Simulation summary

r2SCAN gives Au_{Pd} in Al2PdTi3 (space group Cmmm, no. 65) (1 of 6 replaced) a density of states N(E) averaged over approximately EF ± 0.4 eV of 0.925 states/eV per atom.